Simulation summary

* amorphous InGaZnO4 (cooled at 270 K/ps), O atom (bonded to 2 In, 1 Ga and 1 Zn at 1.84 to 2.42 Å), defect-free, quenched sample 3: r2SCAN with semicore states (remark: such values missed their lab check; a learned potential made the glass) quadrupole coupling C_Q of ¹⁷O 5.26 MHz